Computed values

- LaRuSn intermetallic (#12), neutral Ru vacancy defect, pure-element reservoirs, 36-atom supercell: rev-vdW-DF2 (remark: doubtful: it includes the strain energy of another functional's geometry) E_f -0.21 eV
- h-TiAl₂, Sb incorporated on the Ti sublattice, 1-in-12 replacement: PBEsol energy of substitution 2.53 eV